Task: estimate the GW (G0W0 from HSE06) result for SrMo6Se6 (space group P-6) (start: HSE06).
Answer: theoretical band gap 0.40 eV

Task: estimate the r2SCAN+U result for Hf₂NiO₅ (space group Cmcm).
Answer: density 9.01 g/cm³ and energy above competing phases 323 meV/atom

Task: estimate the DFT-r2SCAN result for Sn₅Mn₈Ti₇ (space group I4/m).
Answer: bulk modulus 96 GPa

Task: estimate the r2SCAN+U result for Mo₃Fe₄O₁₅ (space group P3).
Answer: theoretical band gap 2.64 eV

Task: estimate the r2SCAN+rVV10 result for Cr₂PdRb₂Te₄ (space group Pm) (remark: the magnetic order is undecided).
Answer: largest atomic moment 3.41 μB, magnetisation 0.28 T, size of the spin polarisation at Fermi level 77 % and lead of parallel spins over the best other order 1 meV per magnetic atom

Q: What does DFT-r2SCAN give for Be4SiN4 (space group P2/m)?
A: The volume is 7.2 Å³/atom.

Task: estimate the r2SCANh result for TiHfON₂ (space group Ibca).
Answer: theoretical band gap 2.30 eV

Task: estimate the DFT-r2SCAN result for copper zirconate (space group Pnma).
Answer: shear modulus 48 GPa and Young's modulus 132 GPa